Computed values

According to PBEsol, baddeleyite-type titanium dioxide (+3% shear strain between [100] and [010]) has a strain energy of 3.527 meV per atom and a shear stress τ of 3.936 GPa.
According to PET-OMat-S+D3(BJ) (machine-learned potential), silicon phosphide (SiP) [P-3m1, #164] (+0.5% biaxial strain in the (0001) plane) has a strain energy of 0.586 meV per atom and a mean biaxial stress (tension positive) of 0.936 GPa.
According to vdW-DF-C09, LuNaPo2 [R-3m, #166] (+2.4% uniaxial strain along [11-20]) has a strain energy of 2.996 meV per atom and a stress along the uniaxial loading direction (positive for tension) of 1.232 GPa.
According to r2SCAN, HgZnSeTe [P3m1, #156] (+3% biaxial strain in the (001) plane) has a strain energy of 13.24 meV per atom and a mean biaxial stress (tension positive) of 2.365 GPa.
At the PET-MAD-S 1.6 (machine-learned potential) level, RaAuSeF [P4/nmm] (-1.5% biaxial strain in the (110) plane) shows a strain energy of 1.200 meV per atom and a mean biaxial stress (tension positive) of -0.486 GPa.
According to r2SCAN, Zn2CdSeTe2 [P2, #3] (+1.2% uniaxial strain along [010]) has a strain energy of 0.780 meV per atom and a stress along the uniaxial loading direction (positive for tension) of 0.814 GPa.
According to PBEsol, CdLiPTe4 [I-4, #82] (-1.6% uniaxial strain along [110]) has a strain energy of 0.338 meV per atom and a stress along the uniaxial loading direction (positive for tension) of -0.218 GPa.
At the PET-OMat-S (machine-learned potential) level, PdNiCo4Y6 [I4/mmm, #139] (+1.2% uniaxial strain along [100]) shows a strain energy of 0.781 meV per atom and a stress along the uniaxial loading direction (positive for tension) of 1.071 GPa.
At the r2SCAN level, RhNaS2 [P-3m1, #164] (+1% uniaxial strain along [11-20]) shows a strain energy of 0.751 meV per atom and a stress along the uniaxial loading direction (positive for tension) of 1.347 GPa.
At the SevenNet-l3i5 (machine-learned potential) level, Y6Ge3Se2S [C2/m, #12] (-0.75% biaxial strain in the (001) plane) shows a strain energy of 0.707 meV per atom and a mean biaxial stress (tension positive) of -0.602 GPa.
At the SevenNet-0 (machine-learned potential) level, SnLa3O [Pm-3m, #221] (-0.8% biaxial strain in the (001) plane) shows a strain energy of 0.900 meV per atom and a mean biaxial stress (tension positive) of -0.697 GPa.
At the r2SCAN-L level, SrHfO3 [Cmcm] (-1.5% biaxial strain in the (001) plane) shows a strain energy of 6.538 meV per atom and a mean biaxial stress (tension positive) of -4.781 GPa.
According to rVV10, montroydite (HgO) [Pnma] (-1% biaxial strain in the (001) plane) has a strain energy of 0.867 meV per atom and a mean biaxial stress (tension positive) of -0.810 GPa.
At the LDA level, Al4ZnSb4S [R3m, #160] (+3.38% shear strain between [0001] and [1-100]) shows a strain energy of 2.565 meV per atom and a shear stress τ of 0.905 GPa.
According to r2SCAN, SrCu2O2 [I41/amd] (+2% uniaxial strain along [001]) has a strain energy of 2.372 meV per atom and a stress along the uniaxial loading direction (positive for tension) of 2.575 GPa.
At the PET-MAD-S 1.6 (machine-learned potential) level, Zn2CaP2 [P-3m1, #164] (+4.5% uniaxial strain along [11-20]) shows a strain energy of 14.33 meV per atom and a stress along the uniaxial loading direction (positive for tension) of 5.241 GPa.
At the r2SCAN+D3(BJ) level, magnesium telluride (MgTe) [R-3m, #166] (-3% uniaxial strain along [11-20], other dimensions held) shows a strain energy of 5.499 meV per atom and a stress along the uniaxial loading direction (positive for tension) of -1.814 GPa.
According to r2SCAN, HfRb2Br4I2 [C2/m, #12] (-1.2% uniaxial strain along [010]) has a strain energy of 0.300 meV per atom and a stress along the uniaxial loading direction (positive for tension) of -0.216 GPa.
At the PET-MAD-S 1.6 (machine-learned potential) level, ZnMg4O5 [I4/m, #87] (+0.5% biaxial strain in the (100) plane) shows a strain energy of 0.477 meV per atom and a mean biaxial stress (tension positive) of 1.633 GPa.
At the PBEsol level, Ga5In3P2As6 [R3m, #160] (+1.2% shear strain between [1-100] and [0001]) shows a strain energy of 0.329 meV per atom and a shear stress τ of 0.367 GPa.
At the LDA level, AlY2N3 [Immm, #71] (+0.8% biaxial strain in the (010) plane) shows a strain energy of 2.169 meV per atom and a mean biaxial stress (tension positive) of 3.303 GPa.
According to r2SCAN+D3(BJ), SnHgCuAgS4 [I-4, #82] (+1.5% biaxial strain in the (100) plane) has a strain energy of 1.590 meV per atom and a mean biaxial stress (tension positive) of 0.748 GPa.
According to PET-OMAD-S (machine-learned potential), Li2RbCs3P2 [Pm, #6] (+3% uniaxial strain along [100], other dimensions held) has a strain energy of 2.246 meV per atom and a stress along the uniaxial loading direction (positive for tension) of 0.679 GPa.
At the PBEsol level, In5As3SO2 [Pmm2, #25] (-1.6% uniaxial strain along [100]) shows a strain energy of 1.546 meV per atom and a stress along the uniaxial loading direction (positive for tension) of -1.193 GPa.
According to PET-MAD-S 1.6 (machine-learned potential), PdTl2F6 [Fm-3m] (-2.25% uniaxial strain along [110]) has a strain energy of 0.757 meV per atom and a stress along the uniaxial loading direction (positive for tension) of -0.614 GPa.
According to PET-MAD-S 1.6 (machine-learned potential), famatinite (Cu3SbS4) (+1.6% biaxial strain in the (100) plane) has a strain energy of 2.323 meV per atom and a mean biaxial stress (tension positive) of 1.205 GPa.
According to PET-OMAD-S+D3(BJ) (machine-learned potential), β-vanadium pentoxide [P2_1/m, #11] (-1.2% biaxial strain in the (001) plane) has a strain energy of 2.645 meV per atom and a mean biaxial stress (tension positive) of -3.263 GPa.
According to r2SCAN+D3(BJ), AlGa2InAs4 [Pmm2, #25] (-1.6% biaxial strain in the (001) plane) has a strain energy of 4.384 meV per atom and a mean biaxial stress (tension positive) of -1.880 GPa.
According to SevenNet-0 (machine-learned potential), Ta4FeCo [I422] (+4.5% shear strain between [110] and [001]) has a strain energy of 4.453 meV per atom and a shear stress τ of 2.046 GPa.
According to rVV10, 3R-molybdenum diselenide (+0.5% uniaxial strain along [1-100]) has a strain energy of 0.239 meV per atom and a stress along the uniaxial loading direction (positive for tension) of 0.719 GPa.
At the r2SCAN+D3(BJ)-ATM+SOC level, Zn2MgSeTe2 [Imm2, #44] (+2.25% shear strain between [100] and [010]) shows a strain energy of 0.574 meV per atom and a shear stress τ of 0.295 GPa.
At the PBEsol+D3(BJ) level, anti-ReO3 copper nitride (+0.75% biaxial strain in the (001) plane) shows a strain energy of 1.611 meV per atom and a mean biaxial stress (tension positive) of 2.499 GPa.